DFT results

YSbSe (I4/mmm) by SevenNet-0 (machine-learned potential) => Voigt–Reuss–Hill shear modulus 21.29 GPa, Young's modulus (Voigt–Reuss–Hill average) 57.23 GPa, c11 101.1 GPa, c12 64.00 GPa, c13 32.09 GPa, c33 96.43 GPa
Ca2CuO2Cl (R-3m) by PET-OMAD-S+D3(BJ) (machine-learned potential) => Voigt–Reuss–Hill shear modulus 31.04 GPa, Young's modulus (Voigt–Reuss–Hill average) 81.10 GPa, c11 113.5 GPa, c12 49.04 GPa, c13 46.08 GPa, c33 118.4 GPa
Ba3SrC8 (C2) by PET-OMat-S (machine-learned potential) => Voigt–Reuss–Hill shear modulus 10.27 GPa, Young's modulus (Voigt–Reuss–Hill average) 28.39 GPa, highest Γ-point phonon frequency of the simulation cell 1859 1/cm, mixing energy relative to BaC2 and SrC2 in the C2/c structure 4.414 meV per atom, Poisson's ratio (Voigt–Reuss–Hill average) 0.382, longitudinal sound velocity v_l (polycrystalline) 3.848 km/s
InAlPSb (Cm) by PET-OMAD-S (machine-learned potential) => Voigt–Reuss–Hill shear modulus 26.87 GPa, Young's modulus (Voigt–Reuss–Hill average) 69.68 GPa, Poisson's ratio (Voigt–Reuss–Hill average) 0.297, Vickers hardness predicted by an empirical model 4.057 GPa, longitudinal sound velocity v_l (polycrystalline) 4.521 km/s, polycrystalline shear wave velocity 2.431 km/s
In4GaAs5 (Imm2) by GGA-PBEsol => Voigt–Reuss–Hill shear modulus 28.89 GPa, Young's modulus (Voigt–Reuss–Hill average) 74.26 GPa, Poisson's ratio (Voigt–Reuss–Hill average) 0.285, Vickers hardness predicted by an empirical model 4.362 GPa, longitudinal sound velocity v_l (polycrystalline) 4.161 km/s, polycrystalline shear wave velocity 2.280 km/s
CdZn3TeS3 (Amm2) by GGA-PBEsol => Voigt–Reuss–Hill shear modulus 24.27 GPa, Young's modulus (Voigt–Reuss–Hill average) 64.36 GPa, highest Γ-point phonon frequency of the simulation cell 297.6 1/cm, mixing energy relative to CdZn3S4 and CdZn3Te4 in the Amm2 structure 82.82 meV per atom, Poisson's ratio (Voigt–Reuss–Hill average) 0.326, longitudinal sound velocity v_l (polycrystalline) 4.386 km/s
CaSnTe2 (P4/mmm) by PET-OMat-S (machine-learned potential) => Voigt–Reuss–Hill shear modulus 21.22 GPa, Young's modulus (Voigt–Reuss–Hill average) 53.68 GPa, c11 66.08 GPa, c12 37.54 GPa, c13 9.82 GPa, c33 95.89 GPa
Nb2Cu3 (Immm) by SevenNet-0 (machine-learned potential) => Voigt–Reuss–Hill shear modulus 25.56 GPa, Young's modulus (Voigt–Reuss–Hill average) 72.59 GPa, Poisson's ratio (Voigt–Reuss–Hill average) 0.420, longitudinal sound velocity v_l (polycrystalline) 4.649 km/s, polycrystalline shear wave velocity 1.729 km/s, Debye temperature from elastic wave velocities 238.9 K
Cd3BiBr2Cl (Pm) by PET-OMAD-S (machine-learned potential) => Voigt–Reuss–Hill shear modulus 7.49 GPa, Young's modulus (Voigt–Reuss–Hill average) 19.62 GPa, Poisson's ratio (Voigt–Reuss–Hill average) 0.309, longitudinal sound velocity v_l (polycrystalline) 2.402 km/s, polycrystalline shear wave velocity 1.262 km/s, Debye temperature from elastic wave velocities 125.7 K
BaSr2Sb2 (P-3m1) by DFT-LDA => Voigt–Reuss–Hill shear modulus 16.86 GPa, Young's modulus (Voigt–Reuss–Hill average) 43.27 GPa, c11 62.93 GPa, c12 26.41 GPa, c13 24.62 GPa
arsenopyrite FeAsS by r²SCAN => Voigt–Reuss–Hill shear modulus 129.9 GPa, Young's modulus (Voigt–Reuss–Hill average) 304.0 GPa, Poisson's ratio (Voigt–Reuss–Hill average) 0.170, longitudinal sound velocity v_l (polycrystalline) 7.181 km/s, polycrystalline shear wave velocity 4.527 km/s
Cs3OI (Pm-3m) by SevenNet-0 (machine-learned potential) => Voigt–Reuss–Hill shear modulus 7.15 GPa, Young's modulus (Voigt–Reuss–Hill average) 18.32 GPa, c11 24.37 GPa, c12 8.75 GPa, c44 6.74 GPa, Poisson's ratio (Voigt–Reuss–Hill average) 0.281
Cd5S3SeTe (Imm2) by PET-MAD-S 1.6 (machine-learned potential) => Voigt–Reuss–Hill shear modulus 15.89 GPa, Young's modulus (Voigt–Reuss–Hill average) 43.28 GPa, Poisson's ratio (Voigt–Reuss–Hill average) 0.362, longitudinal sound velocity v_l (polycrystalline) 3.775 km/s, polycrystalline shear wave velocity 1.754 km/s, Debye temperature from elastic wave velocities 194.1 K
ZrTaGa4Al6 (I-42m) by PET-OMat-S (machine-learned potential) => Voigt–Reuss–Hill shear modulus 26.21 GPa, Young's modulus (Voigt–Reuss–Hill average) 71.44 GPa, highest Γ-point phonon frequency of the simulation cell 333.8 1/cm, mixing energy relative to TaGa2Al3 and ZrGa2Al3 in the P-4m2 structure 5.787 meV per atom, Poisson's ratio (Voigt–Reuss–Hill average) 0.363
Cu3Si2 (C2/m) by PET-OMAD-S (machine-learned potential) => Voigt–Reuss–Hill shear modulus 35.26 GPa, Young's modulus (Voigt–Reuss–Hill average) 97.24 GPa, Poisson's ratio (Voigt–Reuss–Hill average) 0.379, longitudinal sound velocity v_l (polycrystalline) 5.174 km/s, polycrystalline shear wave velocity 2.286 km/s, Debye temperature from elastic wave velocities 334.2 K
Cd2GeSiAs2P2 (C2) by PET-OMAD-S (machine-learned potential) => Voigt–Reuss–Hill shear modulus 31.76 GPa, Young's modulus (Voigt–Reuss–Hill average) 82.55 GPa, highest Γ-point phonon frequency of the simulation cell 443.2 1/cm, mixing energy relative to Cd2GeSiP4 and Cd2GeSiAs4 in the I-4 structure 4.863 meV per atom, Poisson's ratio (Voigt–Reuss–Hill average) 0.300, longitudinal sound velocity v_l (polycrystalline) 4.770 km/s
CaZnC2N4 (R-3m), (1,1) superlattice by PET-OMat-S (machine-learned potential) => Voigt–Reuss–Hill shear modulus 16.27 GPa, Young's modulus (Voigt–Reuss–Hill average) 45.77 GPa, c11 84.10 GPa, c12 65.97 GPa, c13 59.43 GPa, c33 272.3 GPa
NiAgIn (F-43m) by PET-OMat-S (machine-learned potential) => Voigt–Reuss–Hill shear modulus 17.32 GPa, Young's modulus (Voigt–Reuss–Hill average) 48.53 GPa, c11 106.4 GPa, c12 69.66 GPa, c44 16.64 GPa, Poisson's ratio (Voigt–Reuss–Hill average) 0.401
CoPd3Ni8 (C2/m) by EAM (force field) => Voigt–Reuss–Hill shear modulus 59.09 GPa, Young's modulus (Voigt–Reuss–Hill average) 157.4 GPa, highest Γ-point phonon frequency of the simulation cell 287.1 1/cm, mixing energy relative to CoNi2 and PdNi2 in the I4/mmm structure 8.946 meV per atom, Poisson's ratio (Voigt–Reuss–Hill average) 0.332, longitudinal sound velocity v_l (polycrystalline) 4.907 km/s
Zn7S3SeTe3 (R3m) by PET-OMat-S (machine-learned potential) => Voigt–Reuss–Hill shear modulus 25.39 GPa, Young's modulus (Voigt–Reuss–Hill average) 65.54 GPa, c11 90.49 GPa, c12 33.60 GPa, c13 29.75 GPa, c33 102.8 GPa
FeAlGa (Fdd2) by SevenNet-0 (machine-learned potential) => Voigt–Reuss–Hill shear modulus 33.94 GPa, Young's modulus (Voigt–Reuss–Hill average) 93.31 GPa, highest Γ-point phonon frequency of the simulation cell 327.5 1/cm, mixing energy relative to FeAl2 and FeGa2 in the Fddd structure -24.91 meV per atom, Poisson's ratio (Voigt–Reuss–Hill average) 0.375, longitudinal sound velocity v_l (polycrystalline) 5.102 km/s
Ba2Au3Ga (Pmm2) by PET-OMAD-S (machine-learned potential) => Voigt–Reuss–Hill shear modulus 16.44 GPa, Young's modulus (Voigt–Reuss–Hill average) 44.20 GPa, Poisson's ratio (Voigt–Reuss–Hill average) 0.344, longitudinal sound velocity v_l (polycrystalline) 2.698 km/s, polycrystalline shear wave velocity 1.316 km/s, Debye temperature from elastic wave velocities 146.3 K
In7As2Sb5 (R3m) by GGA-PBEsol => Voigt–Reuss–Hill shear modulus 20.94 GPa, Young's modulus (Voigt–Reuss–Hill average) 54.46 GPa, c11 76.80 GPa, c12 32.32 GPa, c13 26.70 GPa, c33 83.59 GPa
MoCu2Al (P4/mmm) by SevenNet-l3i5 (machine-learned potential) => Voigt–Reuss–Hill shear modulus 59.96 GPa, Young's modulus (Voigt–Reuss–Hill average) 158.1 GPa, c11 200.7 GPa, c12 118.9 GPa, c13 123.9 GPa, c33 171.9 GPa